Calculations on HfPbS3 in Pnma, no. 62 with r2SCAN+rVV10 yield an average on-site harmonic force constant for lead of 67 N/m, an average on-site harmonic force constant for hafnium of 172 N/m and an average on-site harmonic force constant for sulfur of 119 N/m. With r2SCAN + spin-orbit coupling, we obtain for electrons in PtS2 in R-3m (remark: The undoped crystal's own electrons and holes change the coefficient by 10 μV/K or more up to 10¹⁸ per cm³ at 900 K, and the second set's often at heavier doping and lower temperature too. Those values hang on the gap, and on giving electrons and holes the same relaxation time. r2SCAN usually makes a gap too narrow. HSE06 gives these bands a gap of 1.55 eV) a thermopower S with 1e+18 carriers/cm³ at 300 K of -626 μV K⁻¹, a thermopower S with 1e+19 carriers/cm³ at 300 K of -428 μV K⁻¹, a thermopower S with 1e+20 carriers/cm³ at 300 K of -236 μV K⁻¹ and a thermopower S with 1e+21 carriers/cm³ at 300 K of -85 μV K⁻¹. With r2SCAN, we obtain for AgScCr2O8·2H2O in P-1, no. 2 (remark: without LO-TO splitting) a top zone-centre optical mode of 3464 cm⁻¹. Calculations on SrTeO4 in Pbcn, no. 60 (600 K) with r2SCAN yield a phonon frequency below which 50% of the heat is carried of 50 cm⁻¹ and a phonon frequency below which 90% of the heat is carried of 272 cm⁻¹.